Computed values

Formula & Symmetry & System & Method & Result & experiment \\
\hline
CsPdSi & P4/nmm & (001) surface & r2SCAN+rVV10 & E$_{surf}$ 0.11 J/m^2 & - \\
sodium lutetium sulfide & R$\bar{3}$m, No. 166 & - & r2SCAN meta-GGA & incompressibility 52 GPa & - \\
Zr$_{3}$Te & I$\bar{4}$, No. 82 & - & r2SCAN meta-GGA & net spin moment 0.00 μ_B/atom & - \\
Ca$_{4}$MgPd$_{2}$Ge & I4/mcm, No. 140 & - & a learned potential, which relaxed it where DFT didn't & V (MLIP-relaxed) 24.99 Å³/atom; energy of formation from structural optimisation using only a machine-learning force field -0.573 eV atom⁻¹; energy relative to competing phases after MLIP-only relaxation 77 meV per atom & - \\
HfO2: monoclinic HfO2 with 1 Ag, 2 N and 1 H added, and 3 O removed, structure d987ec & - & - & PBEsol & net change in energy since the start -0.25 eV & - \\
Pr$_{2}$Ni$_{2}$In & P4/mbm, No. 127 & (211) face, spin polarization neglected & r2SCAN meta-GGA & E$_{surf}$ 1.05 J/m^2 & - \\
K5ZnP2 & R-3m & - & r2SCAN meta-GGA & volume per atom 31.5 Å³/atom & - \\
AlB2-type plutonium diboride & - & - & GGA-PBE & D$_{calc}$ 12.94 g/cm³; energy relative to the most stable decomposition products 3 meV per atom; cohesive energy 5.72 eV atom⁻¹; DOS at the Fermi level 1.61 per eV per atom & density 12.67 g/cm³ (hexagonal, theoretical density from lattice) \\